We ran PET-MAD-S 1.6 (machine-learned potential) on Cu2AlF5 (copper aluminum fluoride) in Immm, No. 71 and found that its softest optical mode frequency at q = 0 (negative if unstable) is 40.38 cm-1. When PbZn4S5 (lead zinc sulfide) in I4/mmm, No. 139 is calculated with MACE-MPA-0 (machine-learned potential), the softest optical mode frequency at q = 0 (negative if unstable) is -140.1 cm-1. We ran DFT-PBEsol on LuTa3O9 in Pnma and found that its softest optical mode frequency at q = 0 (negative if unstable) is 42.35 cm-1, its average ε_∞ is 5.623 and its static refractive index n(0) averaged over directions is 2.371. When Ag5Cd2 in P-1 is calculated with PET-MAD-S 1.6 (machine-learned potential), the softest optical mode frequency at q = 0 (negative if unstable) is 71.38 cm-1. We ran PET-OMat-S (machine-learned potential) on FeZnTi2O6 in R3 and found that its softest optical mode frequency at q = 0 (negative if unstable) is 126.3 cm-1. When NaIn3 intermetallic in Pm-3m, No. 221 is calculated with PET-MAD-S 1.6 (machine-learned potential), the softest optical mode frequency at q = 0 (negative if unstable) is 65.25 cm-1. When Ti6IrBi in Pm-3 is calculated with vdW-DF-C09, the softest optical mode frequency at q = 0 (negative if unstable) is 96.21 cm-1. When ordered AgSn0.5Ge0.5Te2 in Fmm2, No. 42 is calculated with PET-OMat-S (machine-learned potential), the softest optical mode frequency at q = 0 (negative if unstable) is 28.77 cm-1. We ran MACE-MPA-0 (machine-learned potential) on Cu4In3Sn3Sb2 (copper indium tin antimonide) in R3m, No. 160 and found that its softest optical mode frequency at q = 0 (negative if unstable) is 26.70 cm-1. We ran SevenNet-l3i5 (machine-learned potential) on Cu2ZnGeS2Te2 in C2 and found that its softest optical mode frequency at q = 0 (negative if unstable) is 57.27 cm-1. When Mn7Os in I4/mmm is calculated with SevenNet-0 (machine-learned potential), the softest optical mode frequency at q = 0 (negative if unstable) is 91.35 cm-1. We ran PET-OMat-S (machine-learned potential) on InAlNSb in P21/m and found that its softest optical mode frequency at q = 0 (negative if unstable) is 50.22 cm-1. We ran SevenNet-l3i5 (machine-learned potential) on Sc3Au2Ga in P4/mmm and found that its softest optical mode frequency at q = 0 (negative if unstable) is 43.52 cm-1. When LaPt3Ge (lanthanum platinum germanide) in P4mm, No. 99 is calculated with DFT-HSE06, the softest optical mode frequency at q = 0 (negative if unstable) is 60.10 cm-1. We ran DFT (LDA) on carbon dioxide in P4_2/mnm, No. 136 (pressure: 1 GPa) and found that its softest optical mode frequency at q = 0 (negative if unstable) is 137.9 cm-1. When V8Cr intermetallic in I4/mmm, No. 139 is calculated with MACE-MPA-0 (machine-learned potential), the softest optical mode frequency at q = 0 (negative if unstable) is 151.2 cm-1.